DFT results

Calculations on intermetallic TiTaMnCo (F-43m) with DFT (r2SCAN) yield a formation enthalpy of -0.22 eV atom⁻¹.